Task: estimate the DFT-HSE06 result for AgCl2H (space group R3m, #160).
Answer: computed band gap 4.0 eV